Crystal	Space group	Case	Method	Remark	Result
monoclinic HfO2	-	defect pair of a Ti atom occupying a Hf lattice site and N at an interstitial site, charge +2, spin 1/2, about C1 symmetry, nucleus: O with 1 N at 1.36 Å, 1 Ti at 2.22 Å and 2 Hf at 2.29 to 2.40 Å, 1.36 Å from the atom with the most spin	HSE06	-	¹⁷O principal hyperfine coupling constant (smallest in magnitude) 6.20 MHz; ¹⁷O principal hyperfine coupling constant (middle by magnitude) 8.74 MHz; largest-magnitude principal value of the ¹⁷O hyperfine tensor -59.4 MHz; core correction A_1c to the ¹⁷O Fermi-contact hyperfine coupling 16.0 MHz
clean 2×1 surface of pseudomorphic Si0.75Ge0.25(001) with the Si in-plane lattice parameter (in-plane strain −1.0%)	-	reaction Sn (adatom) + Si (top layer) → Sn (top layer) + Si (adatom) (an adatom's exchange into the top layer), 2.36 nm² simulation cell	transition-state theory on rev-vdW-DF2//r²SCAN+rVV10	not checked against measurements; a spin crossing wasn't calculated; its electronic state is in doubt; one random arrangement of the alloy; this method's largest rise lies between other states	log₁₀ of the first-order rate constant for barrier crossing at 400 °C, in s⁻¹ 3.0; log₁₀ of the first-order rate constant for barrier crossing at 600 °C, in s⁻¹ 5.3; log₁₀ of the first-order rate constant for barrier crossing at 800 °C, in s⁻¹ 6.7; log₁₀ of the first-order rate constant for barrier crossing at 1000 °C, in s⁻¹ 7.6
alpha-Al2O3	R-3c, #167	defect pair of a C atom occupying an O lattice site and an Y atom occupying an Al lattice site, most favourable atomic arrangement for each defect charge	HSE06	not checked against measurements	V_rel (q = -1, E_F = VBM) 20.1 Å3; defect relaxation volume in charge state -1 at E_F = E_CBM 11.9 Å3
reaction SiH3CH3* → SiH2CH3* + H* on Si-terminated IrSi(011) (axes b < a < c) precovered with 4.4 PF3 per nm²	-	periodic surface cell of 1.57 square nanometres	optB88-vdW//rev-vdW-DF2	not checked against measurements	reaction energy at infinite separation of the adsorbed species -0.40 eV
MoOCl3(ads) → MoOCl2(ads) + Cl(ads) on Mo(110) at a NH precoverage of 10.7 nm⁻²	-	periodic surface cell of 1.12 square nanometres	harmonic transition-state theory on r²SCAN+rVV10//rev-vdW-DF2	the same calculation in rev-vdW-DF2 missed its lab check on clean surfaces' barriers; the layer rearranges into a higher form than its reference, and a lower one may exist; may be too fast, as any rise to the separated fragments isn't counted	log10 of the reactive uptake coefficient at 300 °C, excluding site blocking by the layer 0.0
InGaZnO4	P2/m, #10	defect pair of a Ga-on-Zn antisite defect and an In vacancy defect, with an ordered cation distribution, In sublattice site surrounded by 6 O at 2.19 Å on average, net spin moment 1 μB when the charge is +1 and 2 μB when it is 0, in a metastable geometry when it is +1	DD-r²SCAN	may be a broken-symmetry spin state; one charge is never the lowest (negative U); the same atoms are lower as another defect; such values missed their lab check	relaxation energy in charge state +1, from the equilibrium geometry of charge state 0 1.32 eV; Huang–Rhys factor in charge state +1, starting from the geometry of charge state 0 43; effective vibrational quantum ħΩ at charge +1 along the generalized coordinate Q between charge states +1 and 0 27 meV; relaxation energy in charge state 0, from the equilibrium geometry of charge state +1 1.44 eV; Huang–Rhys factor in charge state 0, starting from the geometry of charge state +1 41; effective vibrational quantum ħΩ at charge 0 along the generalized coordinate Q between charge states +1 and 0 31 meV
gaseous P(NH2)(OtBu)2	-	name: aminobis(tert-butoxy)phosphine	binary-encounter-Bethe (BEB) theory on Hartree-Fock orbitals with an ωB97M-V threshold	not checked against measurements	electron-impact ionization rate constant (Maxwellian EEDF, T_e = 2 eV) 5.6e-16 m³/s; electron-impact ionization rate constant (Maxwellian EEDF, T_e = 3 eV) 4.5e-15 m³/s; electron-impact ionization rate constant (Maxwellian EEDF, T_e = 5 eV) 3.1e-14 m³/s; electron-impact ionization rate constant (Maxwellian EEDF, T_e = 10 eV) 1.8e-13 m³/s
gaseous BCl3(AsH3)	-	name: (arsine)trichloroboron	binary-encounter-Bethe (BEB) theory on G0W0 levels//ωB97X-D3(BJ)	not checked against measurements	position of the maximum in the electron ionisation cross-section 65 eV
beta-Si3N4	P63/m	C on N's site next to interstitial H, on the N site with 3 Si neighbours at a mean 1.74 Å, net spin 1 μB at charge -1 and 0 μB at charge -2, in a metastable form at charge -1	DD-r²SCAN	one charge is never the lowest (negative U); the pair isn't bound at some charges	mass-weighted atomic displacement between the relaxed -1 and -2 charge states 1.53 amu^½ Å; maximum atomic displacement between charge states -1 and -2 1.02 Å
(001)-oriented polar orthorhombic Hf0.5Zr0.5O2 (space group Pca2_1) between short-circuited (110)-oriented tungsten electrodes	-	8-cation-plane ordered-alloy film, bcc W electrodes strained to the film's in-plane lattice, abrupt monodomain model, P referenced to cubic fluorite, top electrode's interfacial plane replaced by Ta, polarization directed toward the top interface	LDA on r²SCAN+rVV10 geometries	not checked against measurements	E_z in the film (+z along the out-of-plane polarization) -0.4 MV/cm
surface reaction CHNH2* → CNH2* + H* over η2-CuAl(001) (Al/Cu termination, b < c < a setting)	-	-	rev-vdW-DF2	this method missed its lab check	activation energy from the adsorbed reactant 1.51 eV
interstitial B at the coincidence interface of tetragonal MoSi2(110) with O-terminated α-quartz SiO2(0001)	-	one solute atom per 1.59 nm², matched at 9:7 surface cells, rotated by 19°, SiO2 strained by 4.4% and 4%	PBEsol	the same calculation in r2SCAN missed its lab check; an idealized interface, with no sites tried inside the SiO2; the partner has distorted; the conductor would break within itself first; the fracture surfaces are metastable; the bare oxygen-rich face may have a lower form	free-surface minus interface segregation energy per solute atom (Rice-Wang, negative = embrittling), with the solute on the MoSi2 fracture surface -0.38 eV
amorphous indium-gallium oxide (2:1 In:Ga)	-	In atom (bonded to 6 O; 3.98 Å from the defect) at an O vacancy (charge +2; the missing O was bonded to 3 In and 1 Ga; nearest metals Ga at 1.8 Å, In at 2.1 Å, In at 2.1 Å, In at 2.6 Å and Ga at 3.8 Å)	r²SCAN	not checked against measurements; a learned potential made the glass; includes a lasting rearrangement of the glass; without the cell's charged background, about 0.2 eV higher per unit of positive charge; with the core hole its sign may differ	initial-state In 1s core-level binding energy shift relative to the In average in the defect-free film 0.18 eV; ΔE_B(In 1s, initial state) with respect to the same site in the defect-free cell 0.33 eV
Mo replacing Ni at the coincidence interface between NiAl(110) and Ru(0001)	-	interfacial solute density of one atom per 0.93 nm², 8:15 surface cells in coincidence at 30°, ruthenium layer strained by -0.2% and -2.2%	PBEsol	the same calculation in r2SCAN missed its lab check; an idealized interface, with no sites tried inside the Ru; the conductor would break within itself first	ΔW_sep per solute atom (Rice-Wang), solute on the Ru fracture surface, negative for embrittlement 1.15 eV
amorphous GeS2 network	-	reaction S-S + HBr → S-Br + H-S of one molecule with one S-S bond, at one 2.06 Å bond picked for a low transition state, with the attacked S bonded to 1 S and 1 Ge, and the leaving S to 2 S at an angle of 107° to the bond, with the molecule beside it, before it reacts	r²SCAN+rVV10	a learned potential made the glass	S(attacked)–S(leaving) distance 2.06 Å; S···Br separation of the attacked centre and the guest molecule's Br 7.79 Å; distance d(Br–H) between the molecule's Br and the H being transferred 1.46 Å; S···H distance (leaving atom to transferred atom) 6.49 Å
wurtzite AlN	P63mc, #186	defect pair of a Ge atom occupying an Al lattice site and a N vacancy defect, charge +1, spin 1/2, about Cs symmetry, nucleus: Al with 3 N at 1.86 to 1.87 Å, 3.14 Å from the atom with the most spin	PBEsol on HSE06 geometries	-	²⁷Al quadrupolar coupling constant 17.2 MHz; net spin within the atom's Voronoi cell 0.114 electrons
pair of substitutional O atoms on adjacent top and bottom Te sites in freestanding monolayer 2H-MoTe2	-	-	HSE06	not checked against measurements	binding energy of the complex (positive means attraction) for neutral pair from neutral constituents 0.44 eV
gas-phase dissociative electron attachment e⁻ + SbCl2(OSiMe3) → SbCl(OSiMe3) + Cl⁻	-	-	CCSD(T)//ωB97X-D3(BJ)	not checked against measurements	thermodynamic energy threshold E_thr at 0 K 0.01 eV
gaseous TiCl3(NMe2)	-	name: trichloro(dimethylamido)titanium	CCSD(T)//ωB97X-D3(BJ)	not checked against measurements; a large triples correction	VDE (anion) 2.33 eV
the reaction Rh(acac)3(g) + 9 N2H4(g) → Rh(s) + 6 CO(g) + 21/2 H2(g) + 9 N2(g) + 9 CH4(g)	-	acac: acetylacetonate	rev-vdW-DF2	this method missed its lab check, putting depositions too far uphill	E_elec(products) − E_elec(reactants) -2.11 eV; reaction free energy ΔG(T = 200 °C, p_i = 1 bar for each gas) -22.25 eV; reaction free energy ΔG(T = 300 °C, p_i = 1 bar for each gas) -25.61 eV; reaction free energy ΔG(T = 400 °C, p_i = 1 bar for each gas) -28.98 eV
the gas-phase silylation Hf(N(CH3)2)4 + SiHCl3 → Hf(N(CH3)2)3(SiCl3) + HN(CH3)2	-	-	ωB97M-V//ωB97X-D3(BJ)	not checked against measurements; the saddle lies below the separated products	ΔH‡(298 K) relative to separated reactants on the singlet surface 45.9 kJ mol⁻¹
amorphous In-Ga-Zn oxide (In:Ga:Zn = 1:2:1)	-	O atom (bonded to 2 Ga and 1 Zn; 3.35 Å from the defect) at an O vacancy (charge +2; the missing O was bonded to 1 In, 2 Ga and 1 Zn; nearest metals In at 2.2 Å, Ga at 2.3 Å, Ga at 2.3 Å, Zn at 2.4 Å and Ga at 3.2 Å)	r²SCAN	such values missed their lab check; a learned potential made the glass; includes a lasting rearrangement of the glass	oxygen-17 quadrupolar coupling C_Q 4.81 MHz; EFG asymmetry parameter η 0.48
gaseous MoO2Cl(OH)	-	name: chloro(hydroxo)dioxomolybdenum	G0W0@ωB97X-D3(BJ)//ωB97X-D3(BJ)	not checked against measurements	negative of the energy of occupied level 1 relative to vacuum, counted from the highest, degenerate levels grouped 12.0 eV; negative of the energy of occupied level 2 relative to vacuum, counted from the highest, degenerate levels grouped 12.2 eV; negative of the energy of occupied level 3 relative to vacuum, counted from the highest, degenerate levels grouped 12.3 eV; negative of the energy of occupied level 4 relative to vacuum, counted from the highest, degenerate levels grouped 12.6 eV; negative of the energy of occupied level 5 relative to vacuum, counted from the highest, degenerate levels grouped 12.9 eV; negative of the energy of occupied level 6 relative to vacuum, counted from the highest, degenerate levels grouped 13.5 eV
gas-phase dissociation SeCl(OSiMe3) → Se(OSiMe3) + Cl	-	-	B2GP-PLYP-D3(BJ)//ωB97X-D3(BJ)	not checked against measurements	ΔE_diss(0 K) 2.57 eV